Computed values

Si0.75Ge0.25(110)/SiO2 heterostructure with the Si0.75Ge0.25 epitaxially strained to Si, Si atom (bonded to 1 F at 1.61 Å, 2 Si at 2.34 to 2.35 Å and 1 Ge at 2.35 Å; bonded to the added F; 0.9 Å into the Si0.75Ge0.25 from the interface) at a Si dangling bond (backed by two Si and one Ge) with added F (charge 0; 0.3 Å into the Si0.75Ge0.25 from the interface) in a stack by PBEsol ΔSCF on HSE06 geometries (remark: atoms' shifts narrowly missed their lab check; one small model of the interface; the frozen core made Si's shifts 12% too large in test molecules) → Si 2p binding energy shift with respect to the same atom without the defect 0.93 eV, Si 2p binding-energy shift excluding final-state screening, vs. the same atom with no defect 0.83 eV, final-state term of ΔEB(Si 2p) relative to the same atom in the defect-free model 0.10 eV